DFT results

## calcium cadmium zinc telluride CaCd₂Zn₂Te₅ (R3m, rhombohedral)
HSE results
ΔE_f: -0.8 eV atom⁻¹

## Cd4SSeTe2 (R3m)
PET-MAD-S 1.6 (machine-learned potential) results
remark: without LO-TO splitting
highest phonon wavenumber at q = 0 (without LO–TO splitting): 264 cm-1

## cesium sodium thallium fluoride Cs₂NaTlF₆ (Fm3̄m, cubic)
B3LYP results
calculated band gap: 5.7 eV

## Ca2NiAuN (P4/mmm)
HSE results
ΔE_f: -0.6 eV atom⁻¹

## GeSi₇ (Cm, monoclinic)
r²SCAN0 results
atomic volume: 20 Å³ per atom

## B₂NP (I4̄2d, tetragonal)
GGA-PBEsol results
static k value: 9

## BaSrZnAs2 (Cmc21)
HSE12s+SOC results
calculated band gap: 1.1 eV

## Na₄Cl₃Br (Pm3̄m, cubic)
BEEF-vdW results
ΔE_f: -1.9 eV atom⁻¹

## calcium nickel germanide CaNiGe (P4/nmm, tetragonal)
LDA results
ΔE_f: -0.6 eV atom⁻¹

## PbSi₂Ge₃ (Imm2, orthorhombic)
LDA results
remark: doubtful: it includes the strain energy of another functional's geometry
ΔE_f: 0.1 eV atom⁻¹

## potassium indium selenide KInSe₂ (I4̄m2, tetragonal)
GGA-PBEsol results
remark: doubtful
static k value: 12

## YCuZnAl intermetallic (R3m, rhombohedral), in the CaCuZnAl lattice
r²SCAN results
electronic DOS in a window of about ±0.2 eV centered on the Fermi energy: 0.515 states/eV per atom
mean magnitude of the group velocity on the Fermi surface: 5.280 10⁵ m/s
Drude ħω_p (rms average over x, y and z): 4.825 eV
intraband plasma energy for polarisation parallel to the basal plane: 5.262 eV
ħω_p,c: 3.804 eV
mean ρ_0 × λ over crystal directions: 14.62 10⁻¹⁶ Ω m²

## lead tin telluride Pb₅SnTe₆ (C2/m, monoclinic), +0.75% isotropic strain within the (100) plane
r²SCAN+rVV10 results
elastic strain energy: 0.760 meV per atom
average in-plane normal stress (+ tensile, − compressive): 0.475 GPa

## barium nickel phosphide BaNi₂P₂ (I4/mmm, tetragonal)
GGA-PBEsol results
wavenumber of the lowest-lying optical phonon at the Brillouin zone centre (negative if imaginary): 101.8 cm-1

## Si₃Ge (C2/m, monoclinic)
GGA-PBEsol results
calculated band gap: 0.2 eV

## Cd₂InTlF₄Cl₂ (I4mm, tetragonal), at p = 4 GPa
r²SCAN results
wavenumber of the lowest-lying optical phonon at the Brillouin zone centre (negative if imaginary): 21.93 cm-1
average high-frequency dielectric constant: 3.632
long-wavelength index of refraction (isotropic average): 1.906